Computed values

We ran r2SCAN meta-GGA on V₇S₈ (100) in P1̄, #2 (terminated by 2 S over V and, on the other side, terminated by 2 S over 4 V, 2 S, 2 S and 2 V) and found that its average surface energy is 1.13 J/m2 and its mean tensile surface stress τ (in-plane average) is 0.5 N/m.
When ZrMn₄Al (100) in F4̄3m, #216 (terminated by half a plane of Mn over Al and, on the other side, terminated by half a plane of Mn over Zr) is calculated with r2SCAN meta-GGA, the average surface energy is 1.95 J/m2 and the mean tensile surface stress τ (in-plane average) is -0.3 N/m.
We ran r2SCAN meta-GGA on the (0001) surface of Y2Zr3Zn2 in R3m (ending in Y over 2 Zr and, on the other side, ending in Zn over Y) and found that its average surface energy is 1.28 J/m2 and its mean tensile surface stress τ (in-plane average) is 0.6 N/m.
When Ca₄SbAsO (101) in I4mm, #107 (terminated by half a plane of CaO over Ca) is calculated with r2SCAN meta-GGA, the average surface energy is 0.83 J/m2 and the mean tensile surface stress τ (in-plane average) is 0.4 N/m.